PBEsol + non-self-consistent spin-orbit coupling on rescaled r2SCAN geometries run on Mo₃Si [Pm3̄n, No. 223], unsupported (111) film with a thickness of 0.74 nm, made, 11 atomic layers, Si-terminated on both sides, T = 300 K, transport along [101̄] (remark: not checked against measurements) finished: width-normalised Sharvin conductance G_Sh/W = 3.07 G₀/nm, Sharvin conductance per unit cross section G_Sh/A = 0.323 ×10¹⁵ S/m², ballistic conductance per area normalized to the bulk value = 0.424, electrical conductivity normalized to the bulk value for the same constant relaxation time = 0.104
r2SCAN with a full core hole run on Ga-Zn-O in the amorphous phase (Ga:Zn at. ratio 5:1), O atom (of a hydroxyl; neighbours Ga at 1.87 Å (which has 4 O), Ga at 1.91 Å (4 O); H at 1.009 Å; 1.01 Å from the defect) at interstitial H (charge +1; as a hydroxyl; nearest metals Ga at 2.4 Å, Ga at 2.5 Å, Ga at 2.5 Å, Zn at 3.0 Å and Ga at 3.1 Å) (remark: such values missed their lab check; a learned potential made the glass) finished: ΔE_onset (O K-edge XAS, relative to the same atom without the defect) = 2.33 eV, O K-edge XAS centroid shift vs. the same atom in the defect-free structure = 1.16 eV